compound & symmetry & system & experiment & theory & result \\
\hline
Pb2HfTiO6 & R3m, #160 & - & - & DFT (PBEsol) & density 9.335 g/cm³; mean distance to the nearest neighbour 2.061 Å; lattice constant a 5.680 Å; lattice constant c 14.07 Å; mean distance from the Hf site to its 6 nearest neighbours 2.074 Å \\
rock-salt CaO & Fm-3m & - & density 3.3 g/cm³ (lime, cubic), a = 4.799 Å (lime, cubic) & DFT (PBE) & density 3.287 g/cm³; mean distance to the nearest neighbour 2.420 Å; lattice constant a 4.839 Å; mean distance from the O site to its 6 nearest neighbours 2.420 Å \\
VPb3 & Pm-3n, #223 & - & - & DFT (PBEsol) & density 10.92 g/cm³; mean distance to the nearest neighbour 3.033 Å; lattice constant a 5.892 Å; mean distance from the Pb site to its 14 nearest neighbours 3.424 Å \\
LuNi2 Laves phase & - & uniaxial [001] strain of -1.6% & - & DFT (PBE) & density 10.97 g/cm³; mean distance to the nearest neighbour 2.628 Å; shortest distance from Lu to its first shell of neighbours 2.901 Å; longest distance from Lu to its first shell of neighbours 3.063 Å; mean transverse strain 0.597 % \\
Ag3Bi & Pm-3m, #221 & - & - & DFT (PBE) & density 10.51 g/cm³; mean distance to the nearest neighbour 3.099 Å; lattice constant a 4.382 Å; mean distance from the Bi site to its 12 nearest neighbours 3.099 Å \\
PtNi2 & Immm, #71 & - & - & DFT (PBE) & density 13.71 g/cm³; mean distance to the nearest neighbour 2.575 Å; lattice constant a 2.667 Å; lattice constant b 3.617 Å; lattice constant c 7.845 Å; mean distance from the Pt site to its 12 nearest neighbours 2.619 Å \\
Ge4C & Imma, #74 & - & - & DFT (PBEsol) & density 5.458 g/cm³; mean distance to the nearest neighbour 2.259 Å; lattice constant a 3.595 Å; lattice constant b 3.825 Å; lattice constant c 26.77 Å; mean distance from the Ge site to its first shell of neighbours 2.349 Å \\
ZnCdTe2 & R3m & - & - & PBE+D3(BJ) & density 5.551 g/cm³; mean distance to the nearest neighbour 2.668 Å; lattice constant a 4.456 Å; lattice constant c 22.60 Å; mean distance from the Zn site to its 4 nearest neighbours 2.739 Å \\
Pb2ZrTiO6 & R3m, #160 & - & - & r2SCAN meta-GGA & density 7.975 g/cm³; mean distance to the nearest neighbour 2.053 Å; lattice constant a 5.735 Å; lattice constant c 14.24 Å; shortest distance from Pb to another atom 2.441 Å \\
GaAlAsP & I212121 & - & - & r2SCAN meta-GGA & density 3.904 g/cm³; mean distance to the nearest neighbour 2.390 Å; lattice constant a 5.568 Å; lattice constant b 5.569 Å; lattice constant c 11.12 Å; mean distance from the P site to its 4 nearest neighbours 2.372 Å \\
CsTiOSe & Pmm2, #25 & - & - & DFT-LDA & density 4.615 g/cm³; mean distance to the nearest neighbour 2.267 Å; lattice constant a 3.478 Å; lattice constant b 4.113 Å; lattice constant c 6.936 Å; mean distance from the O site to its 2 nearest neighbours 1.885 Å \\
Pb2SSeTe2 & C2/m, #12 & - & - & DFT (PBE) & density 6.185 g/cm³; mean distance to the nearest neighbour 2.797 Å; lattice constant a 15.29 Å; lattice constant b 7.258 Å; lattice constant c 9.547 Å; β of the conventional cell 127.7 ° \\